{"compound": "Ca2Mg9La", "space_group": "C2/m, No. 12", "system": "substitutional Zn on the Mg site (site 3 of 3), 1 in 27", "method": "MACE-MPA-0 (machine-learned potential)", "substitution energy E_sub [eV]": -0.2}
{"compound": "ramsdellite TiO2", "space_group": "Pnma", "system": "As substituting for O (site 1 of 2), 1 in 16", "method": "HSE06", "remark": "doubtful: it includes the strain energy of another functional's geometry", "substitution energy E_sub [eV]": 7.2}
{"compound": "Ru4Al3B2", "space_group": "P4/mmm, No. 123", "system": "substitutional Ge on the Al site (next to 2 Al, 4 B and 8 Ru), 1 in 12", "method": "MS-PBEl", "remark": "doubtful: it includes the strain energy of another functional's geometry", "substitution energy E_sub [eV]": 2.2}
{"compound": "Ti2RuZn", "space_group": "P4/mmm, No. 123", "system": "substitutional Ga on the Zn site, 1 in 8", "method": "OFR2", "remark": "doubtful: it includes the strain energy of another functional's geometry", "substitution energy E_sub [eV]": -0.5}
{"compound": "Y2CuTe", "space_group": "P2_1/m, No. 11", "system": "substitutional Cd on the Cu site, 1 in 8", "method": "TM", "remark": "doubtful: it includes the strain energy of another functional's geometry", "substitution energy E_sub [eV]": -0.1}
{"compound": "SrYBS4", "space_group": "P2_1/m, No. 11", "system": "substitutional Zn on the B site, 1 in 4", "method": "r2SCAN+rVV10", "substitution energy E_sub [eV]": 0.7}
{"compound": "AgNCO", "space_group": "P2_1/m, No. 11", "system": "substitutional B on the N site, 1 in 12", "method": "rVV10", "substitution energy E_sub [eV]": 2.3}
{"compound": "CrIrGa2", "space_group": "Fm-3m, No. 225", "system": "substitutional Co on the Ir site, 1 in 8", "method": "PET-OMat-S (machine-learned potential)", "substitution energy E_sub [eV]": 0.6}
{"compound": "LaZrGe", "space_group": "I4/mmm, No. 139", "system": "substitutional Bi on the Ge site, 1 in 10", "method": "PBEsol", "substitution energy E_sub [eV]": 0.2}
{"compound": "Ti8C3N4", "space_group": "C2/m, No. 12", "system": "substitutional P on the C site (site 2 of 2), 1 in 6", "method": "MACE-MPA-0 (machine-learned potential)", "substitution energy E_sub [eV]": 1.3}
{"compound": "Ba4Mg3", "space_group": "Cmmm", "system": "Al substituting for Mg, 1 in 12", "method": "LDA", "remark": "doubtful: it includes the strain energy of another functional's geometry", "substitution energy E_sub [eV]": -0.1}
{"compound": "In4Sn5", "space_group": "I4/mmm, No. 139", "system": "substitutional Pb on the Sn site (next to 8 In and 4 Sn), 1 in 15", "method": "vdW-DF-cx", "remark": "doubtful: it includes the strain energy of another functional's geometry", "substitution energy E_sub [eV]": 0.0}
{"compound": "SrPdP", "space_group": "P6_3/mmc, No. 194", "system": "substitutional S on the P site, 1 in 8", "method": "r²SCAN", "remark": "doubtful", "substitution energy E_sub [eV]": -1.0}
{"compound": "HfNi2ZnAl4", "space_group": "I4/mmm, No. 139", "system": "substitutional W on the Hf site, 1 in 4", "method": "PET-OMat-S (machine-learned potential)", "substitution energy E_sub [eV]": 1.5}
{"compound": "Ru2IrCuAl2", "space_group": "P4/mmm, No. 123", "system": "substitutional Mo on the Ru site, 1 in 8", "method": "r²SCAN", "remark": "doubtful", "substitution energy E_sub [eV]": 0.4}
{"compound": "LaNbO4 (lanthanum niobate)", "space_group": "I4_1/a, No. 88", "system": "substitutional Ru on the Nb site, 1 in 8", "method": "HSE06", "remark": "doubtful: it includes the strain energy of another functional's geometry", "substitution energy E_sub [eV]": 7.9}
{"compound": "KBrF4 (potassium tetrafluorobromate)", "space_group": "I4/mcm, No. 140", "system": "substitutional Cs on the K site, 1 in 4", "method": "HSE06", "substitution energy E_sub [eV]": 0.1}
{"compound": "VSiSb", "space_group": "P4/nmm, No. 129", "system": "substitutional Zr on the vanadium site, 1 in 8", "method": "r²SCAN", "substitution energy E_sub [eV]": -0.3}
{"compound": "Ga2Al2As3Sb", "space_group": "Cmm2, No. 35", "system": "substitutional Ge on the As site (site 1 of 2), 1 in 12", "method": "LAK", "remark": "doubtful: it includes the strain energy of another functional's geometry", "substitution energy E_sub [eV]": 1.6}
{"compound": "TaSi3C4", "space_group": "Amm2, No. 38", "system": "substitutional Nb on the Ta site, 1 in 4", "method": "MACE-MPA-0 (machine-learned potential)", "substitution energy E_sub [eV]": 0.0}
{"compound": "L12 TaRh3", "space_group": "Pm-3m", "system": "W substituting for Rh, 1 in 24", "method": "HSE06", "substitution energy E_sub [eV]": 1.5}
{"compound": "In7As5Sb2", "space_group": "C2/m", "system": "Sn substituting for Sb, 1 in 4", "method": "HSE06", "substitution energy E_sub [eV]": 0.2}
{"compound": "Cu2CdGeTe4", "space_group": "I-42m, No. 121", "system": "substitutional Pt on the Cu site, 1 in 8", "method": "PBEsol", "substitution energy E_sub [eV]": 0.4}
{"compound": "ZrSn3S6Se2", "space_group": "P3m1, No. 156", "system": "substitutional Sb on the Se site (next to 3 Zr), 1 in 6", "method": "LDA", "remark": "doubtful: it includes the strain energy of another functional's geometry", "substitution energy E_sub [eV]": 2.5}
{"compound": "Y2PdCu3Ga4", "space_group": "C222, No. 21", "system": "substitutional Zn on the Ga site (site 3 of 3), 1 in 12", "method": "PBEsol", "substitution energy E_sub [eV]": 0.7}
{"compound": "Zn4S3Se", "space_group": "R3m", "system": "Hg substituting for Zn (site 3 of 4), 1 in 16", "method": "r²SCAN", "substitution energy E_sub [eV]": 1.7}
{"compound": "B19 TiPd", "system": "substitutional Zr on the Ti site, 1 in 16", "method": "PBEsol", "substitution energy E_sub [eV]": 0.0}
{"compound": "Sr3Pd", "space_group": "Cmcm", "system": "Ba substituting for Sr (14-fold site), 1 in 18", "method": "r²SCAN", "substitution energy E_sub [eV]": 0.1}
{"compound": "Ag3AsSe4", "space_group": "P-43m, No. 215", "system": "substitutional Si on the As site, 1 in 4", "method": "r²SCAN", "substitution energy E_sub [eV]": -1.4}
{"compound": "In7Te10", "space_group": "R32, No. 155", "system": "substitutional Ni on the In site (site 1 of 3), 1 in 14", "method": "r2SCAN+rVV10", "remark": "doubtful: it includes the strain energy of another functional's geometry", "substitution energy E_sub [eV]": 1.9}
{"compound": "MgZn5S3Te3", "space_group": "P3m1, No. 156", "system": "substitutional Se on the S site (next to 4 Zn), 1 in 9", "method": "PBEsol", "substitution energy E_sub [eV]": 0.1}
{"compound": "W3MoSe8", "space_group": "P-6m2, No. 187", "system": "substitutional S on the Se site (site 4 of 4), 1 in 24", "method": "MACE-MPA-0+D3(BJ) (machine-learned potential)", "substitution energy E_sub [eV]": -0.5}